First-principles data

r²SCAN+rVV10 gives monoclinic Ca6TeSe5 [C2/m] (temperature: 300 K) a median phonon mean free path for heat conduction of 48 nm, a median group speed of heat-conducting phonon modes of 2.5 km s⁻¹ and a median τ of heat-carrying phonons of 18 ps.
HSE06+SOC predicts that monoclinic Y2ScIn3Te6 [C2/m] has an electrical conductivity per relaxation time σ/τ of the undoped material at 300 K of 1.4 ×10¹⁸ per Ω m s, an electrical conductivity per relaxation time σ/τ of the undoped material at 600 K of 3.7 ×10¹⁸ per Ω m s and an electrical conductivity per relaxation time σ/τ of the undoped material at 900 K of 6.4 ×10¹⁸ per Ω m s.
r2SCAN predicts that rhombohedral ZnAlPS [R3m] has a high-frequency edge of the phonon DOS of 498 cm-1, a frequency of the highest longitudinal optical (LO) mode at the Γ point of 498 cm-1, an average phonon frequency of 262 cm-1, a Debye temperature from the mean phonon frequency of 502 K, a maximum phonon gap of 33 cm-1 and a vibrational zero-point energy of 48.6 meV per atom.
HSE06+SOC predicts that orthorhombic Ca5As4 [Cmce] has an electrical conductivity per relaxation time σ/τ of the undoped material at 600 K of 0.0060 ×10¹⁸ per Ω m s and an electrical conductivity per relaxation time σ/τ of the undoped material at 900 K of 0.13 ×10¹⁸ per Ω m s.